Task: estimate the WC result for Li16Ta2P8O [R-3] (remark: doubtful: it includes the strain energy of another functional's geometry).
Answer: formation energy -0.83 eV per atom

Task: estimate the revTPSS result for FeB-type zirconium monogermanide (remark: doubtful: it includes the strain energy of another functional's geometry).
Answer: formation energy -0.98 eV per atom

Q: What does HSE06@PBE give for Ge2As2Te5 [P-3m1] (uniaxially strained by +1.5% along [11-20]) (remark: doubtful: the k-points may have missed a band edge, or a crossing of bands)?
A: The theoretical smallest direct gap is 0.595 eV.

Q: What does GGA-PBEsol give for Cs2AgInCl6 double perovskite [Fm-3m]?
A: The lowest optical phonon at the zone centre (negative if imaginary) is 35.75 cm⁻¹ and the birefringence (extraordinary less ordinary index) is 0.000.